First-principles data

[r2SCAN+rVV10] amorphous HfO2 with 6.7 F per nm², surface Hf atom (bonded to 6 O, and to F of the adsorbate; 4.0 Å below the adsorbate-free surface's top heavy atom) beside reacted ClF3 (split into ClF2 (on Hf) and F (on Hf)), coverage 0.84 per nm² (remark: one small patch, and a learned potential made the glass; the surface is metastable, as it has a lower form; other products may be lower): shortest Hf–O bond length = 2.02 Å, longest Hf–O bond length = 2.21 Å, surface–adsorbate Hf–F bond length = 2.54 Å